formula; system; functional; remark; log10 of the net rate per site in s⁻¹, ignoring competing reactions (150 °C); log10 of the net rate per site in s⁻¹, ignoring competing reactions (250 °C); log10 of the net rate per site in s⁻¹, ignoring competing reactions (350 °C); log10 of the net rate per site in s⁻¹, ignoring competing reactions (450 °C)
methylated amorphous SiO2 with 2.8 Si-CH3/nm² and 1.4 OH/nm² (model of SiOCH); reaction O-H* + SiMe2(C2H4CF3)(NMe2) → O-SiMe2(C2H4CF3)* + HNMe2 (SiMe2(C2H4CF3)(NMe2) = (dimethylamino)dimethyl(3,3,3-trifluoropropyl)silane), 1.45 nm² supercell, gas pressure 10 Pa; transition-state theory on rev-vdW-DF2//r2SCAN+rVV10; "this method missed its lab check on sticking probabilities; one patch of a glass that a learned potential made; the slab may have a lower form"; -0.4; -1.0; -1.4; -1.7